Calculated properties

A Sr-for-Al substitution in wurtzite aluminum nitride (charge 0, spin 1/2, about Cs symmetry, nucleus: Al with 4 N at 1.87 to 1.90 Å, 3.19 Å from the atom with the most spin) was studied in HSE06 (remark: the isotropic part lacks core polarization), where its smallest-magnitude principal value of the ²⁷Al hyperfine tensor equals 0.59 MHz, its ²⁷Al principal hyperfine constant Aii (middle in magnitude) equals 0.73 MHz and its principal ²⁷Al hyperfine coupling of largest magnitude equals 2.82 MHz.
Within HSE06, a Ga–Mg defect pair (Ga_Al–Mg_Al) in theta-alumina (charge +1, spin 1, on the Al site with 4 O at a mean 1.77 Å and the Al site with 6 O at a mean 1.93 Å, about C1 symmetry, nucleus: Al with 4 O at 1.73 to 1.83 Å, 1.83 Å from the atom with the most spin) (remark: the isotropic part lacks core polarization) is found to have a smallest-magnitude principal value of the ²⁷Al hyperfine tensor of -10.0 MHz, a ²⁷Al principal hyperfine constant Aii (middle in magnitude) of -11.7 MHz and a principal ²⁷Al hyperfine coupling of largest magnitude of -12.1 MHz.
Al on Ti's site next to F on O's site in tetragonal SrTiO3 in I4/mcm (charge +1, spin 1/2, on the O site with 4 Sr and 2 Ti at a mean 2.49 Å, about C1 symmetry, nucleus: Al with 5 O at 1.87 to 1.88 Å and 1 F at 2.00 Å, part of the defect, 1.87 Å from the atom with the most spin) was studied in HSE06 (remark: some of the distortion may be the host's own; the isotropic part lacks core polarization), where its smallest-magnitude principal value of the ²⁷Al hyperfine tensor equals -26.9 MHz, its ²⁷Al principal hyperfine constant Aii (middle in magnitude) equals -27.1 MHz and its principal ²⁷Al hyperfine coupling of largest magnitude equals -28.7 MHz.
Within HSE06, an Al–Sb defect pair (Al_Sn–Sb_Sn) in rutile tin dioxide in P42/mnm (charge +1, spin 1/2, about C1 symmetry, nucleus: Al with 6 O at 1.85 to 2.12 Å, part of the defect, 2.12 Å from the atom with the most spin) (remark: the isotropic part lacks core polarization) is found to have a smallest-magnitude principal value of the ²⁷Al hyperfine tensor of -10.2 MHz, a ²⁷Al principal hyperfine constant Aii (middle in magnitude) of -12.8 MHz and a principal ²⁷Al hyperfine coupling of largest magnitude of -13.0 MHz.
Within HSE06, Al on La's site next to a vacancy of O in hexagonal La2O3 in P-3m1 (charge +1, spin 1/2, on the O site with 6 La at a mean 2.73 Å, about Cs symmetry, nucleus: Al with 4 O at 1.80 to 1.81 Å, part of the defect, 6.01 Å from the atom with the most spin) (remark: the isotropic part lacks core polarization) is found to have a smallest-magnitude principal value of the ²⁷Al hyperfine tensor of -1.74 MHz, a ²⁷Al principal hyperfine constant Aii (middle in magnitude) of -2.58 MHz and a principal ²⁷Al hyperfine coupling of largest magnitude of -2.66 MHz.